Simulation summary

r2SCAN+U gives Mg2Mn(PO4)2 in P21/c an average frequency weighted by the Mg partial VDOS of 339 cm-1, an average frequency weighted by the Mn partial VDOS of 188 cm-1, an average frequency weighted by the P partial VDOS of 651 cm-1 and an average frequency weighted by the O partial VDOS of 515 cm-1.
r²SCAN predicts that CaYAgSe3 in P21/m has an average frequency weighted by the Ag partial VDOS of 94 cm-1, an average frequency weighted by the Ca partial VDOS of 135 cm-1, an average frequency weighted by the Y partial VDOS of 140 cm-1 and an average frequency weighted by the Se partial VDOS of 132 cm-1.
r²SCAN predicts that orthorhombic TiRuSi in #62 has a first moment of the normalized phonon density of states of 247 cm-1, a Debye characteristic temperature from the first moment of the phonon spectrum of 475 K, a width of the largest phonon bandgap of 52 cm-1, a zero-point vibrational energy of 46.0 meV per atom and an isochoric specific heat capacity (298 K) of 0.370 J/(g K).
r2SCAN+U gives cubic K$_2$Ni$_2$(SO$_4$)$_3$ in #198 an average frequency weighted by the K partial VDOS of 109 cm-1, an average frequency weighted by the Ni partial VDOS of 208 cm-1, an average frequency weighted by the S partial VDOS of 694 cm-1 and an average frequency weighted by the O partial VDOS of 506 cm-1.
r²SCAN gives rhombohedral Sc$_6$NbO$_{12}$ in #148 an average frequency weighted by the Sc partial VDOS of 238 cm-1, an average frequency weighted by the Nb partial VDOS of 152 cm-1 and an average frequency weighted by the O partial VDOS of 406 cm-1.
r2SCAN+U+rVV10 gives monoclinic C$_4$H$_6$NiO$_6$ in #14 an average frequency weighted by the Ni partial VDOS of 231 cm-1, an average frequency weighted by the H partial VDOS of 1697 cm-1, an average frequency weighted by the C partial VDOS of 899 cm-1 and an average frequency weighted by the O partial VDOS of 522 cm-1.
r²SCAN gives monoclinic MgTeO$_4$ in #13 an average frequency weighted by the Mg partial VDOS of 316 cm-1, an average frequency weighted by the Te partial VDOS of 256 cm-1 and an average frequency weighted by the O partial VDOS of 485 cm-1.
r2SCAN+rVV10 predicts that monoclinic ordered BaI$_{1.5}$Br$_{0.5}$ in #12 has an average frequency weighted by the Ba partial VDOS of 79 cm-1, an average frequency weighted by the I partial VDOS of 65 cm-1 and an average frequency weighted by the Br partial VDOS of 92 cm-1.
r²SCAN gives orthorhombic YCoAl$_2$ in #63 an average frequency weighted by the Y partial VDOS of 132 cm-1, an average frequency weighted by the Co partial VDOS of 181 cm-1 and an average frequency weighted by the Al partial VDOS of 265 cm-1.
r2SCAN+U predicts that orthorhombic BaVOF$_4$ in #43 has an average frequency weighted by the Ba partial VDOS of 90 cm-1, an average frequency weighted by the V partial VDOS of 359 cm-1, an average frequency weighted by the O partial VDOS of 423 cm-1 and an average frequency weighted by the F partial VDOS of 285 cm-1.
r2SCAN+rVV10 gives hexagonal ordered W$_{0.5}$Mo$_{0.5}$S$_2$ in #187 an average frequency weighted by the W partial VDOS of 177 cm-1, an average frequency weighted by the Mo partial VDOS of 247 cm-1 and an average frequency weighted by the S partial VDOS of 330 cm-1.
r²SCAN gives monoclinic BaNb$_2$N$_4$ in #9 an average frequency weighted by the Ba partial VDOS of 86 cm-1, an average frequency weighted by the Nb partial VDOS of 253 cm-1 and an average frequency weighted by the N partial VDOS of 486 cm-1.